Simulation summary

Calculations on CsRbAgSb (Ama2, #40) with PBEsol yield a lowest optical phonon at the zone centre (negative if imaginary) of 32.83 cm⁻¹.